Computed values

| Crystal | Symmetry | Functional | Lowest optical phonon frequency at Γ (imaginary shown as negative) [1/cm] |
|---|---|---|---|
| InGa$_5$As$_5$Sb | P3m1, no. 156 | MACE-MPA-0 (machine-learned potential) | 29.51 |